DFT results

## Li2Ca4Si4O13 (space group P-1)
r2SCAN results
average net Bader charge per Li atom: 0.90 e
average net Bader charge per Ca atom: 1.62 e
average net Bader charge per Si atom: 3.31 e
average net Bader charge per O atom: -1.66 e

## SrMoNiP2 (space group I-4m2)
r2SCAN results
average net Bader charge per Sr atom: 1.45 e
average net Bader charge per Mo atom: 0.70 e
average net Bader charge per Ni atom: 0.01 e
average net Bader charge per P atom: -1.07 e

## SrCuMnS3 (space group P21/m)
r2SCAN results
average net Bader charge per Sr atom: 1.53 e
average net Bader charge per Cu atom: 0.45 e
average net Bader charge per Mn atom: 1.35 e
average net Bader charge per S atom: -1.11 e

## La3AgGeTe7 (space group P63)
r2SCAN+rVV10 results
average net Bader charge per Ag atom: 0.00 e
average net Bader charge per La atom: 1.74 e
average net Bader charge per Ge atom: 0.44 e
average net Bader charge per Te atom: -0.81 e

## NiCu2Zn9 (space group P-1)
r2SCAN results
average net Bader charge per Ni atom: -0.33 e
average net Bader charge per Cu atom: -0.18 e
average net Bader charge per Zn atom: 0.08 e

## K5TaO5 (space group C2/c)
r2SCAN results
average net Bader charge per K atom: 0.82 e
average net Bader charge per Ta atom: 2.83 e
average net Bader charge per O atom: -1.38 e

## Y6SnSi2 (space group Immm)
r2SCAN results
average net Bader charge per Y atom: 1.09 e
average net Bader charge per Sn atom: -2.49 e
average net Bader charge per Si atom: -2.03 e

## SrP5 (space group P21/m)
r2SCAN results
average net Bader charge per Sr atom: 1.48 e
average net Bader charge per P atom: -0.30 e

## Lu2O2(CO3) (space group Cmcm)
r2SCAN results
average net Bader charge per Lu atom: 2.24 e
average net Bader charge per C atom: 2.39 e
average net Bader charge per O atom: -1.37 e

## CsBiGeS4 (space group P21/c)
r2SCAN+rVV10 results
average net Bader charge per Cs atom: 0.84 e
average net Bader charge per Bi atom: 1.42 e
average net Bader charge per Ge atom: 1.41 e
average net Bader charge per S atom: -0.92 e

## MnPt14Cu (space group P4/mmm)
r2SCAN results
average net Bader charge per Mn atom: 1.13 e
average net Bader charge per Pt atom: -0.12 e
average net Bader charge per Cu atom: 0.50 e

## ZnIn2 (space group I4/mcm)
r2SCAN results
average net Bader charge per Zn atom: -0.15 e
average net Bader charge per In atom: 0.07 e

## Li2S2 (space group P42/mnm)
r2SCAN results
average net Bader charge per Li atom: 0.88 e
average net Bader charge per S atom: -0.88 e

## MgGa2Te4 (space group R-3m)
r2SCAN+rVV10 results
average net Bader charge per Mg atom: 1.64 e
average net Bader charge per Ga atom: 0.70 e
average net Bader charge per Te atom: -0.76 e

## LiCeZrN3 (space group P21/m)
r2SCAN results
average net Bader charge per Li atom: 0.87 e
average net Bader charge per Ce atom: 2.02 e
average net Bader charge per Zr atom: 2.28 e
average net Bader charge per N atom: -1.72 e

## Pb2SnGeS5 (space group Cmc21)
r2SCAN+rVV10 results
average net Bader charge per Pb atom: 1.10 e
average net Bader charge per Sn atom: 1.06 e
average net Bader charge per Ge atom: 1.32 e
average net Bader charge per S atom: -0.92 e